First-principles data

Task: estimate the r2SCAN+rVV10 result for the polar Pca2₁ phase of Hf₀.₅Zr₀.₅O₂ with 6.25 cat.% Ga and compensating vacancies on 1.56% of O sites (Hf₁₅Zr₁₅Ga₂O₆₃ SQS (one configuration), (111) film strained biaxially by +2%, collective polarization reversal with role reversal of polar and spacer layers).
Answer: transition-state volume per cation 33.95 Å3 and calculated E_g (at the transition state) 4.2 eV

Task: estimate the r2SCAN+rVV10 result for La-substituted wurtzite Ga₀.₇₅Sc₀.₂₅N (2.08% cation-site substitution) (no applied stress, one SQS realization with cell contents Ga₃₅Sc₁₂LaN₄₈).
Answer: cell volume divided by the number of cation sites 24.32 Å3, c/a ratio 1.588 and internal parameter u averaged over the cell 0.3838

Q: What does r2SCAN+rVV10 give for polar orthorhombic (Pca21) Hf0.5Zr0.5O2 ((111) film at -1% biaxial strain, one quasi-random Hf16Zr16O64 cell, uniform polarization reversal through the tetragonal structure)?
A: The transition-state volume per cation is 33.32 Å3 and the calculated E_g (at the transition state) is 4.9 eV.

Task: estimate the r2SCAN+rVV10 result for polar orthorhombic (space group No. 29) ZrO₂ co-substituted with Ga (3.12% of cation sites) and Sc (3.12% of cation sites) plus compensating O-site vacancies (1.56% of O sites) (no applied stress, one SQS realization with cell contents Zr₃₀GaScO₆₃).
Answer: cell volume divided by the number of cation sites 33.78 Å3 and average anion off-centring along the polar direction, relative to the fluorite sites 0.262 Å

Q: What does r2SCAN+rVV10 give for cubic rocksalt (B1) GaN with zinc and tantalum substituting 33.3% and 16.7% of the cations, respectively (no applied stress, one SQS realization with cell contents Ga₂₄Zn₁₆Ta₈N₄₈)?
A: The cell volume divided by the number of cation sites is 19.91 Å3.

Task: estimate the r2SCAN+rVV10 result for ZrO₂ (Pca2₁) doped with Ge at 6.25% of the cation sublattice ((111) thin film, in-plane biaxial strain +2%, one Zr₃₀Ge₂O₆₄ quasirandom supercell, homogeneous ferroelectric switching with the path passing through the tetragonal polymorph) (remark: the polar phase is strongly distorted; the tetragonal structure is distorted).
Answer: transition-state volume per cation 34.58 Å3 and calculated E_g (at the transition state) 4.4 eV

Task: estimate the r2SCAN+rVV10 result for wurtzite AlN co-doped with Ca (16.7% of cation sites) and Ge (16.7% of cation sites) (no applied stress, one SQS realization with cell contents Al₃₂Ca₈Ge₈N₄₈).
Answer: cell volume divided by the number of cation sites 22.97 Å3, c/a ratio 1.599 and internal parameter u averaged over the cell 0.3824

Task: estimate the r2SCAN+rVV10 result for polar orthorhombic (Pca21) ZrO2 with La on 6.25% of the cation sites and compensating vacancies on 1.56% of the O sites ((001) film at -3% biaxial strain, one quasi-random Zr30La2O63 cell).
Answer: cell volume divided by the number of cation sites 33.25 Å3, average anion off-centring along the polar direction, relative to the fluorite sites 0.271 Å and average in-plane stress (positive = tensile, negative = compressive) -12.8 GPa

Q: What does r2SCAN+rVV10 give for polar orthorhombic (Pca21) HfO2 with Se on 6.25% of the anion sites (no applied stress, Hf₃₂O₆₀Se₄ supercell, polarization reversed uniformly by way of the tetragonal phase) (remark: the tetragonal structure is no minimum here, so the path may pass by others)?
A: The transition-state volume per cation is 36.49 Å3 and the calculated E_g (at the transition state) is 2.6 eV.

Q: What does r2SCAN+rVV10 give for wurtzite AlN co-doped with B (8.33% of cation sites) and Lu (8.33% of cation sites) (no applied stress, one SQS realization with cell contents Al₄₀B₄Lu₄N₄₈)?
A: The cell volume divided by the number of cation sites is 20.85 Å3, the c/a ratio is 1.585 and the internal parameter u averaged over the cell is 0.3829.

Q: What does r2SCAN+rVV10 give for Sc-substituted AlN in the rocksalt structure (Sc cation-site fraction 58.3%) (no applied stress, one SQS realization with cell contents Sc₂₈Al₂₀N₄₈)?
A: The cell volume divided by the number of cation sites is 20.24 Å3.

Task: estimate the r2SCAN+rVV10 result for t-ZrO₂:Ba (P42/nmc) with 6.25% Ba on the cation sublattice and 3.12% charge-compensating V_O on the O sublattice (epitaxially strained to the (111) plane of the polar phase at 0% biaxial strain, in its own lowest-energy orientation, single Zr₃₀Ba₂O₆₂ SQS) (remark: the tetragonal cell is distorted, and is tetragonal only on average).
Answer: cell volume divided by the number of cation sites 34.26 Å3 and average in-plane stress (positive = tensile, negative = compressive) -0.7 GPa

Q: What does r2SCAN+rVV10 give for polar Pca2₁ HfO₂ with cation-site fractions of 3.12% Sc and 3.12% Ta (no applied stress, one SQS realization with cell contents Hf₃₀ScTaO₆₄)?
A: The cell volume divided by the number of cation sites is 33.01 Å3 and the average anion off-centring along the polar direction, relative to the fluorite sites is 0.285 Å.

Q: What does r2SCAN+rVV10 give for the polar Pca2₁ phase of ZrO₂ with 3.12 cat.% Sr and compensating vacancies on 1.56% of O sites ((111) epitaxial film, -2% biaxial strain, alloy modeled by one Zr₃₁SrO₆₃ SQS)?
A: The cell volume divided by the number of cation sites is 33.37 Å3, the average anion off-centring along the polar direction, relative to the fluorite sites is 0.297 Å and the average in-plane stress (positive = tensile, negative = compressive) is -7.8 GPa.

Task: estimate the r2SCAN+rVV10 result for wurtzite AlN co-doped with Zn (8.33% of cation sites) and Si (8.33% of cation sites) (Al₄₀Zn₄Si₄N₄₈ SQS (one configuration), (0001) film strained biaxially by -3%, homogeneous +P to -P or reverse switching through the layered hexagonal structure).
Answer: transition-state volume per cation 18.84 Å3, lattice parameter ratio c/a of the transition-state structure 1.599 and calculated E_g (at the transition state) 3.6 eV

Task: estimate the r2SCAN+rVV10 result for Hf₀.₅Zr₀.₅O₂ (Pca2₁) doped with Ce at 12.5% of the cation sublattice ((111) epitaxial film, +2% biaxial strain, alloy modeled by one Hf₁₄Zr₁₄Ce₄O₆₄ SQS).
Answer: cell volume divided by the number of cation sites 35.31 Å3, average anion off-centring along the polar direction, relative to the fluorite sites 0.247 Å and average in-plane stress (positive = tensile, negative = compressive) 6.5 GPa

Q: What does r2SCAN+rVV10 give for Sc-substituted wurtzite GaN (25% cation-site substitution) ((0001) epitaxial film, -2% biaxial strain, alloy modeled by one Ga₃₆Sc₁₂N₄₈ SQS)?
A: The cell volume divided by the number of cation sites is 23.45 Å3, the c/a ratio is 1.650, the internal parameter u averaged over the cell is 0.3757 and the average in-plane stress (positive = tensile, negative = compressive) is -7.2 GPa.

Q: What does r2SCAN+rVV10 give for the polar Pca2₁ phase of Hf₀.₅Zr₀.₅O₂ with 6.25 cat.% Y and compensating vacancies on 1.56% of O sites (epitaxially strained to the (111) plane of the polar phase at +2% biaxial strain, in its own lowest-energy orientation, single Hf₁₅Zr₁₅Y₂O₆₃ SQS)?
A: The cell volume divided by the number of cation sites is 34.61 Å3 and the average in-plane stress (positive = tensile, negative = compressive) is 6.3 GPa.

Task: estimate the r2SCAN+rVV10 result for polar orthorhombic (Pca21) Hf0.5Zr0.5O2 with Ge on 6.25% of the cation sites (clamped to the polar phase's (111) plane at -1% biaxial strain, in its own lowest orientation, one quasi-random Hf15Zr15Ge2O64 cell).
Answer: cell volume divided by the number of cation sites 33.03 Å3 and average in-plane stress (positive = tensile, negative = compressive) -4.2 GPa

Task: estimate the r2SCAN+rVV10 result for rock salt GaN with Zn on 12.5% of the cation sites and compensating vacancies on 4.17% of the N sites (stress-free, one quasi-random Ga42Zn6N46 cell).
Answer: cell volume divided by the number of cation sites 19.10 Å3

Q: What does r2SCAN+rVV10 give for Y-substituted wurtzite Al₀.₆₇Sc₀.₃₃N (8.33% cation-site substitution) ((0001) thin film, 0% epitaxial strain, one Al₂₈Sc₁₆Y₄N₄₈ SQS supercell, lowest unconstrained path found for ferroelectric switching of 48 f.u.)?
A: The transition-state volume per cation is 24.12 Å3, the lattice parameter ratio c/a of the transition-state structure is 1.513 and the calculated E_g (at the transition state) is 2.9 eV.

Q: What does r2SCAN+rVV10 give for the polar Pca2₁ phase of ZrO₂ with 12.5 cat.% Cr and compensating vacancies on 3.12% of O sites (no applied stress, one SQS realization with cell contents Zr₂₈Cr₄O₆₂)?
A: The cell volume divided by the number of cation sites is 33.44 Å3, the average anion off-centring along the polar direction, relative to the fluorite sites is 0.239 Å and the total spin magnetic moment per cell, from a ferromagnetic starting configuration is 12 μ_B.

Q: What does r2SCAN+rVV10 give for polar orthorhombic (space group No. 29) Hf₀.₅Zr₀.₅O₂ co-substituted with Al (6.25% of cation sites) and Sc (6.25% of cation sites) plus compensating O-site vacancies (3.12% of O sites) (cell relaxed to zero stress, single Hf₁₄Zr₁₄Al₂Sc₂O₆₂ SQS, all units switched together via the tetragonal structure) (remark: a more distorted form of the stress-free polar phase is lower)?
A: The transition-state volume per cation is 33.21 Å3 and the calculated E_g (at the transition state) is 4.0 eV.

Task: estimate the r2SCAN+rVV10 result for wurtzite AlN co-doped with Zn (12.5% of cation sites) and Ti (12.5% of cation sites) (zero stress, one Al₃₆Zn₆Ti₆N₄₈ SQS supercell, best unconstrained minimum-energy path found for switching 48 f.u.).
Answer: transition-state volume per cation 21.90 Å3, lattice parameter ratio c/a of the transition-state structure 1.595 and calculated E_g (at the transition state) 1.4 eV

Q: What does r2SCAN+rVV10 give for wurtzite ZnO with Ca on 25% of the cation sites ((0001) film at +1% biaxial strain, one quasi-random Zn36Ca12O48 cell)?
A: The cell volume divided by the number of cation sites is 25.72 Å3, the c/a ratio is 1.505, the internal parameter u averaged over the cell is 0.4017 and the average in-plane stress (positive = tensile, negative = compressive) is 1.4 GPa.

Q: What does r2SCAN+rVV10 give for the polar Pca2₁ phase of HfO₂ with 6.25 cat.% Ni and compensating vacancies on 3.12% of O sites (no applied stress, one quasirandom Hf₃₀Ni₂O₆₂ supercell, single-domain homogeneous reversal, Pbcm-mediated, O crossing from one side of the cation planes to the other)?
A: The transition-state volume per cation is 32.58 Å3 and the calculated E_g (at the transition state) is 2.1 eV.

Q: What does r2SCAN+rVV10 give for wurtzite AlN with Si on 8.33% of the cation sites and C on 8.33% of the anion sites (no applied stress, one SQS realization with cell contents Al₄₄Si₄C₄N₄₄)?
A: The cell volume divided by the number of cation sites is 20.75 Å3, the c/a ratio is 1.603 and the internal parameter u averaged over the cell is 0.3818.

Q: What does r2SCAN+rVV10 give for the polar Pca2₁ phase of ZrO₂ with 3.12 cat.% Mn and compensating vacancies on 1.56% of O sites (no applied stress, one quasirandom Zr₃₁MnO₆₃ supercell, single-domain homogeneous reversal, Pbcm-mediated, O crossing from one side of the cation planes to the other)?
A: The transition-state volume per cation is 33.15 Å3 and the calculated E_g (at the transition state) is 2.1 eV.

Q: What does r2SCAN+rVV10 give for the antipolar o-phase of HfO₂ with space group P 2_1/b 2_1/c 2_1/a (Pbca) (at zero stress)?
A: The cell volume divided by the number of cation sites is 32.87 Å3.

Q: What does r2SCAN+rVV10 give for polar Pca2₁ ZrO₂ with cation-site fractions of 12.5% Sc and 12.5% Nb (no applied stress, one SQS realization with cell contents Zr₂₄Sc₄Nb₄O₆₄)?
A: The cell volume divided by the number of cation sites is 33.36 Å3 and the average anion off-centring along the polar direction, relative to the fluorite sites is 0.286 Å.

Q: What does r2SCAN+rVV10 give for layered hexagonal (held flat) AlN with La on 8.33% of the cation sites (clamped to the wurtzite phase's (0001) plane at +2% biaxial strain, one quasi-random Al44La4N48 cell)?
A: The cell volume divided by the number of cation sites is 20.77 Å3, the c/a ratio is 1.406 and the average in-plane stress (positive = tensile, negative = compressive) is -15.2 GPa.

Q: What does r2SCAN+rVV10 give for polar orthorhombic (Pca21) ZrO2 with Y on 6.25% of the cation sites and compensating vacancies on 1.56% of the O sites ((111) film at +2% biaxial strain, one quasi-random Zr30Y2O63 cell, uniform polarization reversal with oxygen crossing the cation planes, through Pbcm)?
A: The transition-state volume per cation is 34.48 Å3 and the calculated E_g (at the transition state) is 3.8 eV.